Computed values

Crystal & Space group & Functional & Result \\
\hline
ZnMg3SeS3 & Pmm2, #25 & r2SCAN+D4 & volume 22.5 Å³/atom \\
MgZn3Te3Se & Amm2, #38 & r2SCAN+rVV10 & hole mass (harmonic mean over directions) 0.299 m_e \\
K5H4Cl & Immm, #71 & r²SCAN & lowest optical phonon at the zone centre (negative if imaginary) 46.47 cm⁻¹; mean electronic relative permittivity 2.486; long-wavelength refractive index (mean over directions) 1.577 \\
YTiCu2 & P4/mmm, #123 & HSE06 & net moment 0.36 μB/atom \\